According to HSE06+SOC, electron carriers in Mg2HgZnSe4 (space group I-42m) has a thermoelectric power (TEP) at 600 K with doping of 1e+18 per cubic centimetre of -351 μV K⁻¹, a thermoelectric power (TEP) at 600 K with doping of 1e+19 per cubic centimetre of -168 μV K⁻¹ and a thermoelectric power (TEP) at 600 K with doping of 1e+20 per cubic centimetre of -52 μV K⁻¹.

At the HSE06+SOC level, hole transport in SrCaO2 (space group P4/mmm) shows a thermoelectric power (TEP) at 600 K with doping of 1e+18 per cubic centimetre of 817 μV K⁻¹, a thermoelectric power (TEP) at 600 K with doping of 1e+19 per cubic centimetre of 619 μV K⁻¹, a thermoelectric power (TEP) at 600 K with doping of 1e+20 per cubic centimetre of 423 μV K⁻¹ and a thermoelectric power (TEP) at 600 K with doping of 1e+21 per cubic centimetre of 240 μV K⁻¹.

At the HSE06+SOC level, electron carriers in ScNbSi2O8 (space group I-4m2) shows a thermoelectric power (TEP) at 600 K with doping of 1e+18 per cubic centimetre of -773 μV K⁻¹, a thermoelectric power (TEP) at 600 K with doping of 1e+19 per cubic centimetre of -575 μV K⁻¹, a thermoelectric power (TEP) at 600 K with doping of 1e+20 per cubic centimetre of -377 μV K⁻¹ and a thermoelectric power (TEP) at 600 K with doping of 1e+21 per cubic centimetre of -185 μV K⁻¹.

At the r2SCAN+SOC level, hole transport in GaGeAsS (space group P3m1) (remark: The undoped crystal's own electrons and holes change the coefficient by 10 μV/K or more up to 10¹⁸ per cm³ at 900 K, and the second set's often at heavier doping and lower temperature too. Those values hang on the gap, and on giving electrons and holes the same relaxation time. r2SCAN usually makes a gap too narrow. HSE06 gives these bands a gap of 1.50 eV) shows a thermoelectric power (TEP) at 600 K with doping of 1e+18 per cubic centimetre of 542 μV K⁻¹, a thermoelectric power (TEP) at 600 K with doping of 1e+19 per cubic centimetre of 345 μV K⁻¹, a thermoelectric power (TEP) at 600 K with doping of 1e+20 per cubic centimetre of 160 μV K⁻¹ and a thermoelectric power (TEP) at 600 K with doping of 1e+21 per cubic centimetre of 48 μV K⁻¹.

At the r2SCAN+SOC level, electron carriers in lanthanum vanadate (space group P4/nbm) shows a thermoelectric power (TEP) at 600 K with doping of 1e+18 per cubic centimetre of -710 μV K⁻¹, a thermoelectric power (TEP) at 600 K with doping of 1e+19 per cubic centimetre of -513 μV K⁻¹, a thermoelectric power (TEP) at 600 K with doping of 1e+20 per cubic centimetre of -323 μV K⁻¹ and a thermoelectric power (TEP) at 600 K with doping of 1e+21 per cubic centimetre of -172 μV K⁻¹.

According to HSE, hole transport in hexagonal praseodymium hydroxide has a thermoelectric power (TEP) at 600 K with doping of 1e+18 per cubic centimetre of 645 μV K⁻¹, a thermoelectric power (TEP) at 600 K with doping of 1e+19 per cubic centimetre of 448 μV K⁻¹, a thermoelectric power (TEP) at 600 K with doping of 1e+20 per cubic centimetre of 257 μV K⁻¹ and a thermoelectric power (TEP) at 600 K with doping of 1e+21 per cubic centimetre of 115 μV K⁻¹.

According to HSE06+SOC, electron carriers in ScGeF7 (space group P2_1/m) has a thermoelectric power (TEP) at 600 K with doping of 1e+18 per cubic centimetre of -691 μV K⁻¹, a thermoelectric power (TEP) at 600 K with doping of 1e+19 per cubic centimetre of -492 μV K⁻¹, a thermoelectric power (TEP) at 600 K with doping of 1e+20 per cubic centimetre of -295 μV K⁻¹ and a thermoelectric power (TEP) at 600 K with doping of 1e+21 per cubic centimetre of -105 μV K⁻¹.

According to HSE06+SOC, hole transport in delta-yttrium disilicate (space group Pnma) has a thermoelectric power (TEP) at 600 K with doping of 1e+18 per cubic centimetre of 753 μV K⁻¹, a thermoelectric power (TEP) at 600 K with doping of 1e+19 per cubic centimetre of 555 μV K⁻¹, a thermoelectric power (TEP) at 600 K with doping of 1e+20 per cubic centimetre of 356 μV K⁻¹ and a thermoelectric power (TEP) at 600 K with doping of 1e+21 per cubic centimetre of 155 μV K⁻¹.

At the r2SCAN+SOC level, hole transport in Cu2Al2Te3Se (space group C2) shows a thermoelectric power (TEP) at 600 K with doping of 1e+18 per cubic centimetre of 579 μV K⁻¹, a thermoelectric power (TEP) at 600 K with doping of 1e+19 per cubic centimetre of 384 μV K⁻¹, a thermoelectric power (TEP) at 600 K with doping of 1e+20 per cubic centimetre of 211 μV K⁻¹ and a thermoelectric power (TEP) at 600 K with doping of 1e+21 per cubic centimetre of 97 μV K⁻¹.

According to r2SCAN+SOC, hole transport in Tl6TeO12 (space group R-3) (remark: The undoped crystal's own electrons and holes change the coefficient by 10 μV/K or more up to 10²⁰ per cm³ at 300 K, up to 10²¹ at 600 K and up to 10²¹ at 900 K, and the second set's often at heavier doping and lower temperature too. Those values, of which some even have their sign reversed, hang on the gap, and on giving electrons and holes the same relaxation time. r2SCAN usually makes a gap too narrow. HSE06 gives these bands a gap of 0.81 eV; The holes are so heavy that they may hop rather than move in bands, which the calculation assumes) has a thermoelectric power (TEP) at 600 K with doping of 1e+18 per cubic centimetre of -100 μV K⁻¹, a thermoelectric power (TEP) at 600 K with doping of 1e+19 per cubic centimetre of -102 μV K⁻¹, a thermoelectric power (TEP) at 600 K with doping of 1e+20 per cubic centimetre of -86 μV K⁻¹ and a thermoelectric power (TEP) at 600 K with doping of 1e+21 per cubic centimetre of 170 μV K⁻¹.

According to HSE06+SOC, hole transport in YSi3N5 (space group P2_12_12_1) has a thermoelectric power (TEP) at 600 K with doping of 1e+18 per cubic centimetre of 774 μV K⁻¹, a thermoelectric power (TEP) at 600 K with doping of 1e+19 per cubic centimetre of 576 μV K⁻¹, a thermoelectric power (TEP) at 600 K with doping of 1e+20 per cubic centimetre of 377 μV K⁻¹ and a thermoelectric power (TEP) at 600 K with doping of 1e+21 per cubic centimetre of 179 μV K⁻¹.

According to r2SCAN+SOC, hole transport in rhombohedral antimony selenide (remark: The undoped crystal's own electrons and holes change the coefficient by 10 μV/K or more up to 10¹⁸ per cm³ at 300 K, up to 10¹⁹ at 600 K and up to 10²⁰ at 900 K, and the second set's often at heavier doping and lower temperature too. Those values hang on the gap, and on giving electrons and holes the same relaxation time. r2SCAN usually makes a gap too narrow. HSE06 gives these bands a gap of 0.19 eV) has a thermoelectric power (TEP) at 600 K with doping of 1e+18 per cubic centimetre of 46 μV K⁻¹, a thermoelectric power (TEP) at 600 K with doping of 1e+19 per cubic centimetre of 251 μV K⁻¹, a thermoelectric power (TEP) at 600 K with doping of 1e+20 per cubic centimetre of 210 μV K⁻¹ and a thermoelectric power (TEP) at 600 K with doping of 1e+21 per cubic centimetre of 75 μV K⁻¹.

According to r2SCAN+SOC, hole transport in La4As2O4S5 (space group P1) has a thermoelectric power (TEP) at 600 K with doping of 1e+18 per cubic centimetre of 711 μV K⁻¹, a thermoelectric power (TEP) at 600 K with doping of 1e+19 per cubic centimetre of 512 μV K⁻¹, a thermoelectric power (TEP) at 600 K with doping of 1e+20 per cubic centimetre of 313 μV K⁻¹ and a thermoelectric power (TEP) at 600 K with doping of 1e+21 per cubic centimetre of 109 μV K⁻¹.

According to HSE06+SOC, hole transport in In3AsSe3 (space group Pmn2_1) has a thermoelectric power (TEP) at 600 K with doping of 1e+18 per cubic centimetre of 621 μV K⁻¹, a thermoelectric power (TEP) at 600 K with doping of 1e+19 per cubic centimetre of 423 μV K⁻¹, a thermoelectric power (TEP) at 600 K with doping of 1e+20 per cubic centimetre of 227 μV K⁻¹ and a thermoelectric power (TEP) at 600 K with doping of 1e+21 per cubic centimetre of 67 μV K⁻¹.

At the r2SCAN+SOC level, hole transport in Ag2HgGeTeS3 (space group Cm) (remark: The undoped crystal's own electrons and holes change the coefficient by 10 μV/K or more up to 10¹⁸ per cm³ at 300 K, up to 10¹⁹ at 600 K and up to 10²⁰ at 900 K, and the second set's often at heavier doping and lower temperature too. Those values, of which some even have their sign reversed, hang on the gap, and on giving electrons and holes the same relaxation time. r2SCAN usually makes a gap too narrow. HSE06 gives these bands a gap of 0.80 eV) shows a thermoelectric power (TEP) at 600 K with doping of 1e+18 per cubic centimetre of -86 μV K⁻¹, a thermoelectric power (TEP) at 600 K with doping of 1e+19 per cubic centimetre of 318 μV K⁻¹, a thermoelectric power (TEP) at 600 K with doping of 1e+20 per cubic centimetre of 274 μV K⁻¹ and a thermoelectric power (TEP) at 600 K with doping of 1e+21 per cubic centimetre of 97 μV K⁻¹.

At the r2SCAN+SOC level, holes in In3SiF7 (space group Cm) shows a thermoelectric power (TEP) at 600 K with doping of 1e+18 per cubic centimetre of 703 μV K⁻¹, a thermoelectric power (TEP) at 600 K with doping of 1e+19 per cubic centimetre of 505 μV K⁻¹, a thermoelectric power (TEP) at 600 K with doping of 1e+20 per cubic centimetre of 306 μV K⁻¹ and a thermoelectric power (TEP) at 600 K with doping of 1e+21 per cubic centimetre of 112 μV K⁻¹.